Within r2SCAN, a Ba dopant on a Zn site (Ba(Zn)) in zinc-blende ZnS (space group F-43m) is found to have a Bader charge of the Ba atom in charge state +2 of 1.47 e, a Bader charge of the Ba atom in charge state +1 of 1.43 e and a Bader charge of the Ba atom in charge state 0 of 1.40 e.
A top Ba atom (originally bonded to 7 F) carrying 1 OCH3 (the surface has 1 F fewer) on BaF2(111) (1.48 nm² cell) was studied in r2SCAN+rVV10, where its Ba Bader charge equals 1.70 e, its net Bader charge of all ligands equals -0.82 e, its outward atomic displacement of Ba equals 0.00 angstrom, its shortest Ba–surface bond length equals 2.64 angstrom and its number of unbroken bonds between the Ba atom and the surface equals 6.
A Ba dopant on a B site (Ba(B)) in cubic boron phosphide was studied in r2SCAN, where its Bader charge of the Ba atom in charge state +1 equals 1.08 e, its Bader charge of the Ba atom in charge state 0 equals 1.06 e and its Bader charge of the Ba atom in charge state -1 equals 1.05 e.